Computed values

Within DFT (LDA), Al2Sr3O6 (space group I4/mmm) (+2.4% biaxial strain in the (100) plane, other dimensions held) is found to have an average electron effective mass of 0.49 m_e. YLaRb2O4 (space group P2/m) (on the lattice of K2LaYO4) was studied in DFT (r2SCAN), where its average electron effective mass equals 0.61 m_e. Within DFT (LDA), C4H5N3O2 (space group P1) (+2% uniaxial strain along [010], other dimensions held) (remark: doubtful) is found to have an average electron effective mass of 2.95 m_e. AlGa6PSb6 (space group Imm2) was studied in DFT-PBEsol (remark: doubtful: the gap is so narrow that the bands may be inverted), where its average electron effective mass equals 0.02 m_e. Within rVV10, Hf5SSe9 (space group P3m1) is found to have an average electron effective mass of 0.48 m_e. Within vdW-DF-cx, Zn4HgSeTe4 (space group Cm) is found to have an average electron effective mass of 0.06 m_e. Within DFT-PBEsol, Cs4CdBi2Cl12 (space group R-3m) is found to have an average electron effective mass of 0.54 m_e. CsFeF6 (space group R-3) was studied in hybrid DFT (HSE06), where its average electron effective mass equals 2.58 m_e.